Computed values

[HSE06@PBE] SnSe2 (space group #122): calculated smallest direct gap = 2.075 eV [expt.: SnSe2 (CdI2 type, P-3m1): smallest direct gap 1.97 eV (single crystal, 77 K, allowed direct transitions, optical absorption edge)]
[r²SCAN] Hf4Co7Ge6 (space group #229) (remark: doubtful: the average over energy may be far from the value at the Fermi level itself, and can even change the other way): density of states within about 0.4 eV of the Fermi level = 0.391 states/eV per atom
[GGA-PBEsol] HfNiSi4 (space group #13), pressure: 12 GPa: longest distance from Ni to its first shell of neighbours = 2.572 Å, change in volume = -11.34 %
[r²SCAN] PbSrSn2O6 (space group I-42m): volume = 13.4 Å³ per atom
[LDA] VWSi4 (space group C2/m): volume = 12.8 Å³ per atom
[PET-OMat-S (machine-learned potential)] Ru2Si (space group #194), pressure: 3 GPa: volume = 13.3 Å³ per atom
[PET-OMat-S (machine-learned potential)] ordered ZnS0.5Te0.375Se0.125 (space group #156): shear modulus (Hill average) = 24.91 GPa, Young's modulus (Hill average) = 64.75 GPa, elastic constant C11 = 89.93 GPa, elastic constant C12 = 41.18 GPa, elastic constant C13 = 28.80 GPa, elastic constant C33 = 108.2 GPa
[GGA-PBEsol] NiO (space group #166), [0001] axis strained uniaxially by +1.2%: mean transverse strain = -0.445 %